DFT results

Formula  Space group  Theory  E above hull [meV/atom]  Density ρ [g/cc]  Formation energy E_f calculated with spin–orbit coupling (SOC) [eV/atom]
CuGaO4Pt  Imma, No. 74  r2SCAN+U  49  8.38  -1.225